Calculations on Cu substituting for Ta in α-Ta2C (P-3m1) (1 in 18) with r²SCAN+SOC yield a ΔE_sub of 3.3 eV.
Calculations on As substituting for P in Mg2Cu3P (P63/mmc) (1 in 6) with MACE-MPA-0 (machine-learned potential) yield a ΔE_sub of 0.2 eV.
With PBEsol, we obtain for a lithium-for-magnesium substitution in Ca-Mg-Au compound Ca₄MgAu (F4̄3m) (sublattice concentration 1/4) a ΔE_sub of 0.2 eV.
Calculations on S substituting for N (next to 3 V and 3 W) in CrV2WN4 (P-6m2) (1 in 16) with r²SCAN yield a ΔE_sub of 3.1 eV.
With AM05, we obtain for a sulfur-for-carbon substitution in Sc₃C₂ (scandium carbide) (P3̄m1) (sublattice concentration 1/14) (remark: doubtful: it includes the strain energy of another functional's geometry) a ΔE_sub of -3.2 eV.
Calculations on Cd substituting for Ni in Ni2SiO4 (Fd-3m) (1 in 8) with r²SCAN-L (remark: doubtful: it includes the strain energy of another functional's geometry) yield a ΔE_sub of 0.4 eV.
Calculations on Hf substituting for Nb in VNb2TaC4 (P4/mmm) (1 in 8) with r²SCAN (remark: doubtful) yield a ΔE_sub of -0.8 eV.
Calculations on Pb substituting for Sn (site 1 of 7) in Sn7Ge6Si3 (Pm) (1 in 14) with LDA (remark: doubtful: it includes the strain energy of another functional's geometry) yield a ΔE_sub of 0.4 eV.
With r²SCAN+SOC, we obtain for a hafnium-for-zirconium substitution in ZrNbSi₂As₂ (P4mm) (sublattice concentration 1/4) (remark: doubtful: it includes the strain energy of another functional's geometry) a ΔE_sub of 0.2 eV.
With optB88-vdW, we obtain for a cobalt-for-copper substitution in La-Cu-Zn-Ga compound LaCuZnGa₂ (I4̄m2) (sublattice concentration 1/5) (remark: doubtful: it includes the strain energy of another functional's geometry) a ΔE_sub of 0.4 eV.
With HSE06, we obtain for a zirconium-for-yttrium substitution (8-fold site) in Y₅Ge₃ (yttrium germanide) (P6₃/mcm) (sublattice concentration 1/20) a ΔE_sub of 0.5 eV.
Calculations on a sodium-for-copper substitution in stannite Cu₂ZnSiTe₄ (I4̄2m) (sublattice concentration 1/10) with MACE-MPA-0 (machine-learned potential) yield a ΔE_sub of -0.7 eV.
Calculations on Cl substituting for I (site 1 of 2) in a sheet of ZrI2 (1 in 24) with SevenNet-0 (machine-learned potential) yield a ΔE_sub of -0.8 eV.
With PBEsol, we obtain for a tantalum-for-scandium substitution in Sc-Au-Zn compound ScAu₂Zn (Fm3̄m) (sublattice concentration 1/8) a ΔE_sub of 2.2 eV.
Calculations on As substituting for S (site 4 of 4) in Pt5S4Se3Te3 (P1) (1 in 8) with HSE06+D3(BJ) yield a ΔE_sub of 0.3 eV.
With PBEsol, we obtain for an iron-for-platinum substitution (5-fold site) in CaPt₂GaSi (calcium platinum gallium silicide) (Cmme) (sublattice concentration 1/12) a ΔE_sub of 2.2 eV.
Calculations on a zinc-for-gallium substitution in Ru-Ir-Ga compound RuIr₆Ga (P4/mmm) (sublattice concentration 1/4) with r²SCAN+SOC (remark: doubtful: it includes the strain energy of another functional's geometry) yield a ΔE_sub of 0.4 eV.
With r²SCAN, we obtain for a tellurium-for-chlorine substitution (site 1 of 2) in KNa₂YCl₆ (potassium sodium yttrium chloride) (R3) (sublattice concentration 1/18) a ΔE_sub of 3.5 eV.
Calculations on an antimony-for-molybdenum substitution (next to 4 S and 2 Se) in MoVS₃Se (P1) (sublattice concentration 1/4) with vdW-DF (remark: doubtful: it includes the strain energy of another functional's geometry) yield a ΔE_sub of 4.4 eV.
With r²SCAN+SOC, we obtain for a cadmium-for-gallium substitution (next to 6 Co and 2 Fe) in Fe-Co-Ga compound FeCo₅Ga₆ (C2/m) (sublattice concentration 1/12) a ΔE_sub of 1.7 eV.
Calculations on an aluminum-for-zinc substitution in Sr-Au-Zn compound SrAu₃Zn₂ (P6/mmm) (sublattice concentration 1/12) with r²SCAN+SOC (remark: doubtful: it includes the strain energy of another functional's geometry) yield a ΔE_sub of -0.3 eV.
With PET-OMat-S (machine-learned potential), we obtain for a lead-for-indium substitution in Hf₄In₂BN (P3̄m1) (sublattice concentration 1/8) a ΔE_sub of 0.2 eV.
With LDA, we obtain for a manganese-for-nickel substitution (5-fold site) in HfTi₂Ni₂Si₃ (hafnium titanium nickel silicide) (Pm) (sublattice concentration 1/8) (remark: doubtful: it includes the strain energy of another functional's geometry) a ΔE_sub of -0.1 eV.
With rMS-RPBEl, we obtain for a nickel-for-niobium substitution in D022 NbAl₃ (I4/mmm) (sublattice concentration 1/9) (remark: doubtful: it includes the strain energy of another functional's geometry) a ΔE_sub of 1.5 eV.
With LDA, we obtain for a zirconium-for-aluminum substitution in chalcopyrite AgAlSe₂ (I4̄2d) (sublattice concentration 1/10) (remark: doubtful: it includes the strain energy of another functional's geometry) a ΔE_sub of 0.6 eV.
With PBEsol, we obtain for a lanthanum-for-zirconium substitution in cubic perovskite BaZrO₃ (sublattice concentration 1/8) (remark: doubtful: two programs disagree under PBEsol) a ΔE_sub of 4.1 eV.
Calculations on a cadmium-for-tin substitution in Ti-Sn compound Ti₃Sn (Pm3̄m) (sublattice concentration 1/8) with r²SCAN yield a ΔE_sub of 1.2 eV.
With vdW-DF2, we obtain for a phosphorus-for-sulfur substitution (site 3 of 5) in NbW₃S₅Te₃ (P3m1) (sublattice concentration 1/15) a ΔE_sub of 1.2 eV.
With PET-OMat-S (machine-learned potential), we obtain for a zinc-for-platinum substitution in Pt₂Si (platinum silicide) (I4/mmm) (sublattice concentration 1/16) a ΔE_sub of 1.4 eV.
Calculations on Ge substituting for As (8-fold site) in La2Ir4InAs3 (P-4m2) (1 in 12) with r²SCAN yield a ΔE_sub of 0.0 eV.
Calculations on a tungsten-for-aluminum substitution in β-NiAl (sublattice concentration 1/16) with PBEsol yield a ΔE_sub of 2.3 eV.
Calculations on a cadmium-for-scandium substitution in Sc₂SbBi (P6₃/mmc) (sublattice concentration 1/16) with PBEsol yield a ΔE_sub of 2.5 eV.